Within DFT-r2SCAN, the Se_N defect in tetragonal MoHfN (#129) (1 in 8) is found to have a mean density of states in a window of roughly ±0.4 eV centred on E_F of 0.365 states/eV per atom.
La2Ru5Si4 (Fmmm) was studied in DFT-r2SCAN, where its mean density of states in a window of roughly ±0.4 eV centred on E_F equals 0.314 states/eV per atom.
The Ga_Ge defect (next to 4 Ni, 1 Pd and 4 Pt) in tetragonal Ni2PtPdGe2 (#99) (1 in 8) was studied in DFT-PBEsol, where its mean density of states in a window of roughly ±0.4 eV centred on E_F equals 0.220 states/eV per atom.
The Sb_Ge defect in cubic AlFe2Ge (#225) (1 in 8) was studied in DFT-r2SCAN, where its mean density of states in a window of roughly ±0.4 eV centred on E_F equals 0.749 states/eV per atom, its near-E_F spin polarization equals -12.15 % and its maximum spin magnetic moment on a single atom equals 0.145 Bohr magnetons.
Within rVV10, the V_Se^{×} defect (next to 1 Mo and 2 Re) in orthorhombic ReMo3S4Se4 (#25) (24-atom cell) (remark: doubtful: the average over energy may be far from the value at the Fermi level itself, and can even change the other way) is found to have a mean density of states in a window of roughly ±0.4 eV centred on E_F of 0.205 states/eV per atom.
monoclinic Ni4W3NbGe4 (#6) was studied in DFT-r2SCAN, where its mean density of states in a window of roughly ±0.4 eV centred on E_F equals 0.433 states/eV per atom.
Bi substituting for Si in Ni3Si (Pm-3m) (1 in 8) was studied in LDA (VWN), where its mean density of states in a window of roughly ±0.4 eV centred on E_F equals 0.587 states/eV per atom.
orthorhombic Ni3Pt2RuCo (#44) was studied in DFT-r2SCAN, where its mean density of states in a window of roughly ±0.4 eV centred on E_F equals 1.102 states/eV per atom, its near-E_F spin polarization equals -40.24 %, its maximum spin magnetic moment on a single atom equals 2.150 Bohr magnetons and its enthalpy of mixing ΔH_mix from the Imm2 end members CoPt3Ni3 and CoRu3Ni3 equals 13.34 meV atom⁻¹.
Within DFT-HSE06, tetragonal Zr5Te4 (#87) is found to have a mean density of states in a window of roughly ±0.4 eV centred on E_F of 0.523 states/eV per atom.
tetragonal SCOC (Sr2CuO2Cl2) (#139) was studied in rev-vdW-DF2, where its mean density of states in a window of roughly ±0.4 eV centred on E_F equals 0.129 states/eV per atom.
The V_C^{×} defect (next to 6 Hf) in trigonal ZrHfCS (#164) (32-atom cell) was studied in DFT-HSE06, where its mean density of states in a window of roughly ±0.4 eV centred on E_F equals 0.265 states/eV per atom.
The V_Ti^{×} defect in cubic Zn2Ti3N (#213) (24-atom cell) was studied in DFT (LDA), where its mean density of states in a window of roughly ±0.4 eV centred on E_F equals 0.872 states/eV per atom.
Within DFT-PBEsol, orthorhombic Cu3Pd5 (#65) is found to have a mean density of states in a window of roughly ±0.4 eV centred on E_F of 0.928 states/eV per atom.
Sn substituting for Ga in Hf2Cu2Ga (P4/mbm) (1 in 6) was studied in vdW-DF2, where its mean density of states in a window of roughly ±0.4 eV centred on E_F equals 0.618 states/eV per atom.
hexagonal Al3Ir (#194) was studied in DFT-PBEsol, where its mean density of states in a window of roughly ±0.4 eV centred on E_F equals 0.228 states/eV per atom.
Within DFT-r2SCAN, Au substituting for Ru (site 8 of 9) in Ru9Ir7 (P3m1) (11.1% Au) is found to have a mean density of states in a window of roughly ±0.4 eV centred on E_F of 0.882 states/eV per atom.